Simulation summary

At the LDA level, a neutral interstitial H atom (Hᵢ) in Mg₅Sc₆Al (space group Cmmm) (36-atom cell, from the pure elements) (remark: doubtful: it includes the strain energy of another functional's geometry) shows a formation energy E_f of -0.72 eV.
At the TASK level, the (0001) surface of Sc4RhNi2 (space group R-3m) (7.2 Å film) shows a work function Φ of 2.18 eV.
At the PBEsol level, a substitutional Se impurity at the Te site (SeTe) (6-fold site) in a sheet of GdTe₃ (1 in 24) (remark: doubtful) shows a spin polarization near the Fermi level of -13.26 %.
At the PBEsol level, a (010) slab of Mg₂BN₂Br (about 10 Å thick, with Al for the outermost B) shows an E_vac − E_CBM of 3.25 eV.
According to optB88-vdW, the (100) surface of LiZnPO4 (space group I-4) (11.8 Å film) has a computed lowest direct band-gap energy E_dir of 4.055 eV.
At the HSE06 level, Zr8N7 (space group C2/m) shows an electronic density of states near the Fermi level (within about 0.4 eV) of 0.261 states/eV per atom.
According to PET-OMat-S+D3(BJ) (machine-learned potential), the (110) surface of Al2CS (space group I-42d) (10.6 Å film) has a surface energy of 1.79 J/m².
At the PBEsol level, As substituting for P (3-fold site) in Sr3Ag2Zn2P4 (space group P-3m1) (1 in 12) shows an electronic density of states near the Fermi level (within about 0.4 eV) of 0.126 states/eV per atom.
At the r2SCAN level, the (110) surface of Fe2PtAu (space group P4/mmm) (7.6 Å film) shows a work function Φ of 4.89 eV.
At the r²SCAN+D3(BJ) level, a free-standing 2D crystal of HfZrS₃Se (space group C2/m) (2 layers) (remark: doubtful) shows an electron effective mass of 0.41 m_0.
According to HSE06, In substituting for B (site 2 of 3) in AlB5N6 (space group C2) (1 in 20) (remark: doubtful: the cell isn't fully relaxed) has a computed largest gap near EF of 4.671 eV and a computed ε(lowest unoccupied) − ε(highest occupied) of 4.671 eV.
According to SevenNet-l3i5 (machine-learned potential), the (010) surface of Cu2HfS3 (space group P21/m) (5.5 Å film) has a surface energy of 0.55 J/m².
At the r2SCAN level, a substitutional Cd impurity at the Ge site (CdGe) in alpha-quartz GeO₂ (1 in 9) shows a lattice parameter c of 5.634 angstrom, a doped-site bond distance d_avg, averaged over the 4 nearest neighbours of 2.123 angstrom and a relative change in volume per atom of 3.920 %.
According to PET-OMat-S (machine-learned potential), MgAu₄Zn₂Al (space group R3̄m) has a lowest zone-center optical phonon frequency (negative if imaginary) of 29.46 cm⁻¹.
At the WC level, a substitutional As impurity at the S site (AsS) (next to 4 Cd) in Cd₄ZnS₅ (space group I4̄) (1 in 15) (remark: doubtful: the moment doesn't fit the electron count, so bands are partly filled on this k-mesh) shows a net spin magnetisation per cell of 0.855 μ_B and a largest on-site spin moment of 0.160 μ_B.
According to HSE06, MgZn2WN4 (space group I-42m) has a lattice parameter a of 4.704 angstrom, a lattice parameter c of 9.000 angstrom, a mass density of 6.587 g/cc, a mean nearest-neighbour (NN) spacing of 1.937 angstrom and a shortest interatomic distance d_min of 1.862 angstrom.
At the optB88-vdW level, CaAsP (space group Pm) shows a volume of 22.1 Å^3/atom.
At the LDA level, Ti₂AlC MAX phase shows an electronic density of states near the Fermi level (within about 0.4 eV) of 0.393 states/eV per atom.
According to PBEsol, the (100) surface of MoFeRhNi (space group I-4m2) (9.1 Å film) has a work function Φ of 4.70 eV.
At the r²SCAN+D3(BJ) level, Pt₂AgCu₄ (112̄0) (space group R3m) (4.0 Å film) shows a surface energy of 2.24 J/m².
According to EAM (force field), Ti₂Co₃Cu₃ (space group Fmmm) (remark: doubtful: it relaxed to a cell whose proportions differ from the given one's by over 8%) has a volume of 12.8 Å^3/atom.
According to r2SCAN, a substitutional Au impurity at the Ir site (AuIr) in D019 WIr₃ (1 in 18) has a lattice parameter a of 5.522 angstrom, a lattice parameter c of 4.416 angstrom, a doped-site bond distance d_avg, averaged over the 12 nearest neighbours of 2.775 angstrom and a relative change in volume per atom of 0.830 %.
At the r²SCAN+rVV10 level, Zn substituting for Ge in YbFe2Ge2 (space group I4/mmm) (1 in 10) shows an electronic density of states near the Fermi level (within about 0.4 eV) of 2.217 states/eV per atom, a spin polarization near the Fermi level of 11.81 %, a net spin magnetisation per cell of 24.33 μ_B and a largest on-site spin moment of 2.705 μ_B.
At the r²SCAN+rVV10 level, a substitutional Si impurity at the Al site (SiAl) (site 2 of 2) in Al₄TiGeO₁₀ (space group Amm2) (12.5% Si) shows a net spin magnetisation per cell of 1 μ_B and a largest on-site spin moment of 0.517 μ_B.